According to PET-MAD-S 1.6 (machine-learned potential), In3Ga2P2As3 (C2) has an elastic Debye temperature of 288.7 K.

According to PBEsol, Sc5GaN6 (Pmmm) has an elastic Debye temperature of 821.1 K.

At the PBEsol level, NaLi2GaI4 (I4/mmm) shows an elastic Debye temperature of 173.8 K.

According to PET-OMat-S (machine-learned potential), Na2LaBiTe2S2 (P2/m) has an elastic Debye temperature of 204.6 K.

At the PBEsol level, BaPbCu4O6 (C2/m) shows an elastic Debye temperature of 337.5 K.

At the PBEsol level, YSeF (P4/nmm) shows an elastic Debye temperature of 387.8 K.

At the PET-MAD-S 1.6 (machine-learned potential) level, Ca4TeO3 (Pm-3m) shows an elastic Debye temperature of 455.5 K.

According to vdW-DF2, CdPbAs2 (P-4m2) has an elastic Debye temperature of 155.5 K.

At the PBEsol level, RbScO2 (I-42d) shows an elastic Debye temperature of 282.7 K.

According to PBEsol, Be3Zn5S8 (P3m1) has an elastic Debye temperature of 429.0 K.

According to PBEsol, Rb4RuO4 (C2/m) has an elastic Debye temperature of 217.4 K.

According to PBEsol, TaWZr2C4 (P2/m) has an elastic Debye temperature of 645.4 K.

At the LDA level, Na2LiTlI4 (Cmmm) shows an elastic Debye temperature of 149.3 K.

According to PET-OMAD-S (machine-learned potential), InBPAs (Pmm2) has an elastic Debye temperature of 349.6 K.

According to PBEsol, MgZr2Sn (P4/mmm) has an elastic Debye temperature of 327.4 K.

According to PBEsol, KNaLi2Se2 (P4mm) has an elastic Debye temperature of 268.8 K.

According to PBEsol, CdP2O6 (P-31m) has an elastic Debye temperature of 645.2 K.

According to PET-OMat-S (machine-learned potential), Zr5SiN8 (R-3m) has an elastic Debye temperature of 532.5 K.

According to PBEsol, SrCuYSe3 (P21/m) has an elastic Debye temperature of 264.9 K.

At the PBEsol level, ScAlO3 (R3c) shows an elastic Debye temperature of 780.4 K.

According to HSE06, RbAu3Te2 (P-3m1) has an elastic Debye temperature of 70.72 K.

At the PBEsol level, V2Fe (Cmcm) shows an elastic Debye temperature of 518.2 K.

At the PBEsol level, Ba4SiGeO4Se4 (Pm) shows an elastic Debye temperature of 236.3 K.

According to PBEsol, ThCdNAs (R-3m) has an elastic Debye temperature of 289.1 K.

At the PBEsol level, Rb2CsTeH (P4/mmm) shows an elastic Debye temperature of 157.7 K.

According to HSE06, CaCu2Sn2 (C2/m) has an elastic Debye temperature of 266.3 K.

According to HSE12, YAlCO (R-3m) has an elastic Debye temperature of 709.6 K.

At the PBEsol level, MgZr3 (Cmcm) shows an elastic Debye temperature of 248.0 K.

At the PBEsol level, V5Zn (Cmmm) shows an elastic Debye temperature of 404.2 K.

According to LDA, ordered Sn0.5Si0.5S2 (I-4) has an elastic Debye temperature of 238.4 K.

According to r2SCAN, Ta2Sn (I4/mmm) has an elastic Debye temperature of 315.6 K.

At the rVV10 level, Ca3BiBrCl2 (P4/mmm) shows an elastic Debye temperature of 248.6 K.